{"formula": "ordered SnS₀.₅Se₁.₅", "sg": "No. 8", "case": "keeping the Ge₂SSe₃ lattice", "xc": "r2SCAN+D3(BJ)", "average nearest-neighbor distance [Å]": 2.465, "⟨d⟩ from the Sn site to its 4 NNs [Å]": 2.495}
{"formula": "Au1 Ca1 Ga1", "sg": "No. 62", "case": "sheared by +3.6% between the [001] and [100] axes", "xc": "r²SCAN", "average nearest-neighbor distance [Å]": 2.780, "shortest Ca–neighbor distance in the first coordination shell [Å]": 3.042, "distance from calcium to the furthest atom in its first coordination sphere [Å]": 3.834}
{"formula": "C3 Mo2 Ta4", "sg": "No. 156", "case": "keeping the Ta₄Cr₂C₃ lattice", "xc": "r²SCAN", "average nearest-neighbor distance [Å]": 2.120, "⟨d⟩ from the Mo site to its 3 NNs [Å]": 2.094}
{"formula": "Pt1 S8 Ti3", "sg": "No. 164", "case": "keeping the Hf₃PtS₈ lattice", "xc": "r2SCAN+D3(BJ)", "average nearest-neighbor distance [Å]": 2.451, "⟨d⟩ from the Ti site to its 6 NNs [Å]": 2.468}
{"formula": "C1 Ir2", "sg": "No. 58", "case": "keeping the Co₂C lattice", "xc": "GGA-PBEsol", "average nearest-neighbor distance [Å]": 1.845, "⟨d⟩ from the Ir site to its 3 NNs [Å]": 1.889}
{"formula": "CsCl-type IrAl", "case": "biaxially strained by +1.5% in the (111) plane, cell otherwise fixed", "xc": "r²SCAN", "average nearest-neighbor distance [Å]": 2.593, "shortest Al–neighbor distance in the first coordination shell [Å]": 2.593, "distance from aluminum to the furthest atom in its first coordination sphere [Å]": 2.627}
{"formula": "Ba1 Ni2 Sn2 Sr1", "sg": "No. 8", "case": "biaxially strained by +1.5% in the (001) plane, cell otherwise fixed", "xc": "r²SCAN", "average nearest-neighbor distance [Å]": 2.670, "shortest Ba–neighbor distance in the first coordination shell [Å]": 2.979, "distance from barium to the furthest atom in its first coordination sphere [Å]": 2.979}
{"formula": "Hf1 Ni2 Ru4 Zn1", "sg": "No. 38", "case": "biaxially strained by -2.25% in the (001) plane, cell otherwise fixed", "xc": "r²SCAN", "average nearest-neighbor distance [Å]": 2.529, "shortest Hf–neighbor distance in the first coordination shell [Å]": 2.579, "distance from hafnium to the furthest atom in its first coordination sphere [Å]": 2.708}
{"formula": "211 MAX phase Ti₂AlC", "case": "+2% uniaxial deformation along [0001], cell otherwise fixed", "xc": "r²SCAN", "average nearest-neighbor distance [Å]": 2.314, "shortest Al–neighbor distance in the first coordination shell [Å]": 2.933, "distance from aluminum to the furthest atom in its first coordination sphere [Å]": 3.055}
{"formula": "Cu4 In1 Pt1", "sg": "No. 187", "case": "keeping the PtNi₄In lattice", "xc": "GGA-PBEsol", "average nearest-neighbor distance [Å]": 2.438, "average distance from the Cu site to the atoms in its nearest-neighbour shell [Å]": 2.661}
{"formula": "Mo1 Nb1 S4", "case": "isolated sheet, strained +1% along both in-plane axes", "xc": "r²SCAN", "average nearest-neighbor distance [Å]": 2.432, "height difference Δz between the highest and lowest atoms [Å]": 3.085, "shortest S–neighbor distance in the first coordination shell [Å]": 2.424, "distance from sulfur to the furthest atom in its first coordination sphere [Å]": 2.485}
{"formula": "In3 Na1 Sb2 Te2", "sg": "No. 115", "case": "keeping the AgIn₃Sb₂Te₂ lattice", "xc": "GGA-PBEsol", "average nearest-neighbor distance [Å]": 2.786, "⟨d⟩ from the Na site to its 4 NNs [Å]": 2.896}
{"formula": "Cu1 Ta1", "sg": "No. 11", "case": "keeping the TaRh lattice", "xc": "r²SCAN", "average nearest-neighbor distance [Å]": 2.684, "⟨d⟩ from the Cu site to its 12 NNs [Å]": 2.816}
{"formula": "ordered Ti₀.₁₂₅Zr₀.₈₇₅", "sg": "No. 71", "case": "keeping the ScZr₇ lattice", "xc": "r²SCAN", "average nearest-neighbor distance [Å]": 2.958, "⟨d⟩ from the Ti site to its 14 NNs [Å]": 3.312}
{"formula": "In2Al2BP5", "sg": "Cm", "case": "+2.4% biaxial strain in the (010) plane, other dimensions held", "xc": "HSE", "average nearest-neighbor distance [Å]": 2.286, "shortest B–neighbor distance in the first coordination shell [Å]": 2.018, "distance from boron to the furthest atom in its first coordination sphere [Å]": 2.215}
{"formula": "Mg1 O10 P2 V2", "sg": "No. 12", "case": "+2% uniaxial deformation along [010], cell otherwise fixed", "xc": "HSE", "average nearest-neighbor distance [Å]": 1.582, "shortest V–neighbor distance in the first coordination shell [Å]": 1.594, "distance from vanadium to the furthest atom in its first coordination sphere [Å]": 1.594}
{"formula": "In7 Ni4 Rh2 Sn1", "sg": "No. 6", "case": "keeping the Rh₂Pt₄In₇Sn lattice", "xc": "r²SCAN", "average nearest-neighbor distance [Å]": 2.667, "⟨d⟩ from the Ni site to its 8 NNs [Å]": 2.768}
{"formula": "Hf1 Mn4 Sc1", "sg": "No. 123", "case": "keeping the ScTiMn₄ lattice", "xc": "GGA-PBEsol", "average nearest-neighbor distance [Å]": 2.444, "⟨d⟩ from the Hf site to its 14 NNs [Å]": 2.805}
{"formula": "hexagonal MoP", "case": "sheared by +2.4% between the [112̄0] and [0001] axes", "xc": "r²SCAN", "average nearest-neighbor distance [Å]": 2.429, "shortest Mo–neighbor distance in the first coordination shell [Å]": 2.429, "distance from molybdenum to the furthest atom in its first coordination sphere [Å]": 2.479}
{"formula": "PdCuIn", "sg": "P-6m2", "case": "on the lattice of AgCuIn", "xc": "r²SCAN", "average nearest-neighbor distance [Å]": 2.662, "average distance from the Pd site to the atoms in its nearest-neighbour shell [Å]": 2.944}
{"formula": "Ti3S", "sg": "P6322", "case": "on the lattice of Zr3S", "xc": "GGA-PBEsol", "average nearest-neighbor distance [Å]": 2.413, "⟨d⟩ from the Ti site to its 2 NNs [Å]": 2.413}
{"formula": "Ag1 Ni1 Rh5", "sg": "No. 160", "case": "keeping the NiAgCu₅ lattice", "xc": "r²SCAN", "average nearest-neighbor distance [Å]": 2.531, "⟨d⟩ from the Rh site to its 12 NNs [Å]": 2.590}
{"formula": "Al1 Sc3", "sg": "No. 221", "case": "keeping the Sc₃Sn lattice", "xc": "r²SCAN", "average nearest-neighbor distance [Å]": 3.188, "⟨d⟩ from the Al site to its 12 NNs [Å]": 3.188}
{"formula": "Ni1 Ti1", "sg": "No. 147", "case": "+1% uniaxial deformation along [0001], cell otherwise fixed", "xc": "r²SCAN", "average nearest-neighbor distance [Å]": 2.468, "shortest Ti–neighbor distance in the first coordination shell [Å]": 2.391, "distance from titanium to the furthest atom in its first coordination sphere [Å]": 3.216}
{"formula": "Ag1 In1 Mn1 Te3", "sg": "No. 8", "case": "up-up-down spin configuration", "xc": "GGA-PBEsol", "average nearest-neighbor distance [Å]": 2.695}
{"formula": "Ba2 La1 Nb1 O6", "sg": "No. 12", "case": "sheared by +4.5% between the [010] and [100] axes", "xc": "HSE", "average nearest-neighbor distance [Å]": 2.172, "shortest Ba–neighbor distance in the first coordination shell [Å]": 2.699, "distance from barium to the furthest atom in its first coordination sphere [Å]": 2.977}
{"formula": "Br6 Nb1 V1", "sg": "No. 162", "case": "keeping the NbVI₆ lattice", "xc": "r2SCAN+D3(BJ)", "average nearest-neighbor distance [Å]": 2.601, "⟨d⟩ from the Br site to its 2 NNs [Å]": 2.622}
{"formula": "As2 Se1 Te2", "sg": "No. 166", "case": "keeping the Sc₂SeTe₂ lattice", "xc": "r2SCAN+rVV10", "average nearest-neighbor distance [Å]": 2.817, "⟨d⟩ from the As site to its 6 NNs [Å]": 2.828}
{"formula": "O3 Y1", "sg": "No. 63", "case": "keeping the LaO₃ lattice", "xc": "r²SCAN", "average nearest-neighbor distance [Å]": 1.806, "⟨d⟩ from the Y site to its 4 NNs [Å]": 2.346}
{"formula": "Mo1 S6 Ta1 W1", "sg": "No. 8", "case": "biaxially strained by +2% in the (001) plane, cell otherwise fixed", "xc": "r2SCAN+D3(BJ)", "average nearest-neighbor distance [Å]": 2.418, "shortest Ta–neighbor distance in the first coordination shell [Å]": 2.451, "distance from tantalum to the furthest atom in its first coordination sphere [Å]": 2.459}
{"formula": "Bi1 Se1 Y2", "sg": "No. 227", "case": "keeping the Y₂BiTe lattice", "xc": "r²SCAN", "average nearest-neighbor distance [Å]": 3.086, "⟨d⟩ from the Se site to its 6 NNs [Å]": 3.047}
{"formula": "CH₆F₆N₃As", "sg": "No. 166", "case": "keeping the CH₆F₆N₃P lattice", "xc": "HSE06+D3", "average nearest-neighbor distance [Å]": 1.326, "⟨d⟩ from the As site to its 6 NNs [Å]": 1.739}